Y3GaO in Pm-3m, #221 / DFT-r2SCAN (remark: without LO-TO splitting) / top optical phonon: 432 cm⁻¹
NbWIr6 in P-6m2, #187 / PET-OMAD-S (machine-learned potential) / energy of formation: -0.50 eV per atom
CaYFe2O5 in P4/mmm, #123 / DFT-PBEsol / energy of formation: -2.23 eV per atom
Mg2LaTaO6 in R-3, +1% uniaxial strain along [11-20] / DFT-HSE06 / calculated smallest direct gap: 5.876 eV / energy relative to the unstrained cell: 0.831 meV/atom / uniaxial stress, positive in tension: 2.273 GPa
IrCo2AgAl4 in R-3m, #166, in the unit cell of IrCo2NiAl4 / HISS / density of states within about 0.2 eV of the Fermi level: 0.463 states/eV per atom
Hf4SnS5Se5 in P3m1, #156 / SevenNet-0+D3(BJ) (machine-learned potential) (remark: without LO-TO splitting) / top optical phonon: 329 cm⁻¹
Na3Ga in P4/mmm, #123 / DFT-HSE06 / volume: 29.6 Å³ per atom
Sr2Au6Ge in Fm-3m, #225 / DFT-PBEsol / volume: 21.7 Å³ per atom